{"compound": "orthorhombic ZnSiN2", "space_group": "Pna2_1", "system": "(010) face, t_film = 15.6 Å", "method": "MACE-MPA-0 (machine-learned potential)", "surface energy [J/m²]": 2.05}